At the HSE06-D3(BJ) on r²SCAN+rVV10 geometries level, one C guest atom on suspended monolayer graphene with a six-vacancy pore (one ring) (remark: barely checked against measurements) shows a binding energy (at its deepest site, against the free atom, positive if bound) of 8.10 eV and an energy relative to an adatom on the pristine sheet (at its deepest site) of -7.13 eV.